DFT results

Within TM, tungsten substituting for zirconium in AlB2-type zirconium boride (substituted fraction x = 1/8) is found to have a density of states within about 0.4 eV of the Fermi level of 0.177 states/eV per atom.
Hf3PtS8 (P2/m) was studied in optB88-vdW (remark: doubtful: it includes the strain energy of another functional's geometry), where its energy of formation equals -1.5 eV/atom.
A (110)-oriented surface of LiCaCoH6 (#216) (slab thickness = 4.7 Å) was studied in vdW-DF-C09, where its ionization energy equals 4.5 eV.
Within r²SCAN, a (100)-oriented surface of Hg2ZnSTe2 (#119) (slab thickness = 10.9 Å) is found to have a mean distance to the nearest neighbour of 2.587 Å, a distance between the film's outermost nuclei of 9.545 Å and a shortest distance between two atoms of 2.485 Å.
VW2Cr3 (P4/mmm) was studied in PBEsol, where its bulk modulus equals 279 GPa.
Within PBEsol, Ba2MnO4 (#139) (remark: not the ground state) is found to have an energy of formation of -2.5 eV/atom.
Niobium substituting for titanium in TiRuAl5 (#123) (substituted fraction x = 1/4) was studied in PBEsol, where its substitution energy equals 0.3 eV.
Within rMS-RPBEl, Sr6SiGeO2 (#31) (remark: doubtful: it includes the strain energy of another functional's geometry) is found to have an energy of mixing from Sr3SiO and Sr3GeO in the Pnma structure of 0.060 meV/atom.
Within PBEsol, a (110)-oriented surface of YPdAuIn (#216) (slab thickness = 7.2 Å) is found to have a calculated band gap of 0.0 eV.
Zn substituting for Ga in K2LiGaF6 (Fm-3m) (1 in 4) was studied in r²SCAN, where its net spin moment of the cell equals 1 μB and its largest spin moment on one atom equals 0.266 μB.
Within HSE06, a (110)-oriented surface of Rb2VF2Cl4 (#12) (slab thickness = 22.4 Å) is found to have a mean distance to the nearest neighbour of 2.342 Å, a distance between the film's outermost nuclei of 20.42 Å and a shortest distance between two atoms of 1.765 Å.
Within BEEF-vdW, a (110)-oriented surface of PdCuZnAl (#216) (slab thickness = 6.3 Å) (remark: doubtful: the k-mesh, or the interpolation on it, may be too coarse) is found to have a work function of 4.9 eV.
Within HSE12s, a slab model of the (10-10) surface of Sc3Ga (approximately 11 Å thick) is found to have a work function of 3.3 eV.
Within HSE06, a neutral vacant hydrogen site in LiH2SeI (#51) (40-atom supercell) is found to have a calculated widest gap near the Fermi level of 2.436 eV, a calculated gap between filled and empty levels of 1.450 eV, a net spin moment of the cell of 1 μB and a largest spin moment on one atom of 0.216 μB.
LaIrGe (#194) was studied in r²SCAN, where its volume equals 23 Å³/atom.
Within MS0, a (100)-oriented surface of CaIr2In7 (#139) (slab thickness = 9.1 Å) is found to have a density of states within about 0.2 eV of the Fermi level of 0.553 states/eV per atom.
Germanium substituting for aluminum (site 4 of 6) in Al6P3AsSb2 (#156) (substituted fraction x = 1/18) was studied in PBEsol (remark: doubtful), where its net spin moment of the cell equals 0.333 μB and its largest spin moment on one atom equals 0.032 μB.
Indium substituting for platinum in Ba4PtO6 (#167) (substituted fraction x = 1/4) was studied in TASK, where its largest spin moment on one atom equals 0.130 μB.
Fe2Nb2O7 (C2/m) was studied in MVS, where its largest spin moment on one atom equals 3.687 μB.
Gallium substituting for thallium in K2TlInO4 (#10) (substituted fraction x = 1/6) was studied in r²SCAN, where its lattice constant a equals 5.799 Å, its lattice constant b equals 3.343 Å, its lattice constant c equals 6.404 Å, its mean distance from the doped site to its 6 nearest neighbours equals 2.086 Å and its change in volume per atom equals -2.002 %.
Within MACE-MPA-0 (machine-learned potential), Ga6AsP4Sb (#1) is found to have a longitudinal speed of sound in a polycrystal of 4.674 km/s, a transverse speed of sound in a polycrystal of 2.462 km/s and an elastic Debye temperature of 290.4 K.
A (001)-oriented surface of La2Au4Ag3 (#69) (slab thickness = 21.7 Å) was studied in BEEF-vdW, where its work function equals 4.0 eV.
Within r²SCAN, a neutral vacant zinc site in RuCuZn2 (#123) (32-atom supercell) is found to have a mean outward shift of the defect site's first shell of neighbours of -0.043 Å and a largest shift of a host atom of 0.098 Å.
Y3RhAgPdGa3 (#174) was studied in PBEsol, where its energy of formation equals -0.8 eV/atom.